First-principles data

Substitutional N on the O site (NO) in beta-gallium sesquioxide in C2/m (4-fold Ga-coordinated O site, mean distance 2.01 Å, total magnetic moment 1 μB for q = 0 and 0 μB for q = -1, metastable configuration for q = 0) was studied in r2SCAN + one-dimensional multiphonon theory with HSE06 coupling (remark: the host also self-traps holes; from an extrapolated curve; near or past the s-wave limit, so it only shows fast capture; such values missed their lab check badly, and real capture can be far faster), where its direct MPE hole capture cross section at room temperature (initial charge -1) equals 4.7e-13 cm².
Within ωB97X-D3(BJ), gaseous InBr3(NHMe2)⁺ (doublet, in loosely held pieces, cation of: tribromo(dimethylamine)indium) is found to have a Hirshfeld charge on In of 0.59 e, a minimum Hirshfeld atomic charge q(Br) of -0.17 e, a most positive stockholder (Hirshfeld) charge of any Br atom of -0.09 e, a Hirshfeld spin population ρ_spin(In) of 0.00, a minimum stockholder (Hirshfeld) spin population at an individual Br atom of 0.00 and a most positive spin population of an individual bromine atom from Hirshfeld analysis of 0.02.
Within transition-state theory on r2SCAN+rVV10, bis(cyclopentadienyl)dihydridomolybdenum adsorbed on a full inhibitor layer of bis(dimethylamino)dimethylsilane (bound by SiMe2(NMe2)2 + H* → SiC4H12N* + C2H7N; 1.8 per nm²) on OH-terminated amorphous Al2O3 (7.2 OH nm⁻²) (surface cell area 1.11 nm²) (remark: not checked against measurements; one patch of a glass that a learned potential made; the slab has a lower form; with estimated vibrations) is found to have an Arrhenius activation energy for molecular desorption (250 °C) of 0.48 eV, a log10 A (s⁻¹), molecular desorption, 250 °C of 17.0, a log10 k_des (k_des in s⁻¹) for desorption of the intact molecule at 150 °C of 11.3 and a log10 k_des (k_des in s⁻¹) for desorption of the intact molecule at 250 °C of 12.5.
the aqueous cleavage of the Si-N bond of SiCl(OH)2-NHSiH3 (a cluster model of nitride with leftover Cl) by HF with H3O⁺ (3 extra explicit H2O, [preassociated etchant] = 1 M, associative mechanism) was studied in r2SCAN-D4/SMD//B3LYP-D4 (remark: this method missed its lab check), where its Gibbs free energy of the reactant complex relative to the separated reactants at 25 °C equals 22.4 kJ mol⁻¹, its ΔG‡(TS1) vs. separated reactants (Si–F formation, 25 °C) equals 45.8 kJ mol⁻¹, its ΔG of the adduct intermediate with respect to the separate reactants at 25 °C equals -24.6 kJ mol⁻¹, its ΔG of TS2 vs. separated reactants (Si–N cleavage, 25 °C) equals 4.9 kJ mol⁻¹ and its Gibbs energy ΔG of the post-reactive complex relative to the reactants at infinite separation (25 °C) equals -60.2 kJ mol⁻¹.